{"compound": "orthorhombic MnThGe2", "space_group": "Cmcm, No. 63", "method": "r2SCAN", "net moment [μB per atom]": 0.00}
{"compound": "rhombohedral Bi5Te4I", "space_group": "R3m, No. 160", "method": "r2SCAN+D4", "energy of formation [eV per atom]": -0.25}
{"compound": "triclinic Fe9Li10O19", "space_group": "P-1, No. 2", "method": "r2SCAN+U", "volume [Å³ per atom]": 8.9}
{"compound": "monoclinic WPb2O5", "space_group": "C2/m, No. 12", "method": "r2SCAN with spin-orbit coupling", "spin splitting at the valence edge in r2SCAN [meV]": 0.000, "Rashba coefficient of the valence edge in r2SCAN [eV Å]": 0.00, "spin splitting at the conduction edge in r2SCAN [meV]": 0.000, "Rashba coefficient of the conduction edge in r2SCAN [eV Å]": 0.00, "valley splitting of the valence edge in r2SCAN [meV]": 0.000}
{"compound": "orthorhombic VLi2I4", "space_group": "Cmmm, No. 65", "method": "r2SCAN+rVV10", "volume [Å³ per atom]": 29.2}
{"compound": "cubic BeFeMnTa", "space_group": "F-43m, No. 216", "method": "r2SCAN", "net moment [μB per atom]": 0.96}
{"compound": "chalcopyrite magnesium silicon arsenide", "method": "r2SCANh", "energy of formation [eV per atom]": -0.44}
{"compound": "tetragonal Pd4W5Si4", "space_group": "I4/m, No. 87", "method": "PBE", "volume [Å³ per atom]": 14.9}
{"compound": "Ni4BeAs", "space_group": "Pmc21", "method": "r2SCAN", "density [g/cm³]": 8.36, "energy above competing phases [meV/atom]": 44, "cohesive energy [eV/atom]": 4.45, "states at Fermi level [per eV per atom]": 0.31}
{"compound": "hexagonal NbKSe2", "space_group": "P63/mmc, No. 194", "method": "r2SCAN", "electronic permittivity by r2SCAN": 10.64}
{"compound": "monoclinic mercurous tungstate (Hg2WO4)", "space_group": "C2/c, No. 15", "method": "r2SCAN+D4", "energy of formation [eV per atom]": -1.51, "lab value": "Hg2WO4 (phase not stated): formation enthalpy -958 kJ/mol (298 K)"}
{"compound": "tetragonal TaCuBa3N4", "space_group": "P4/nmm, No. 129", "method": "r2SCAN", "volume [Å³ per atom]": 19.6}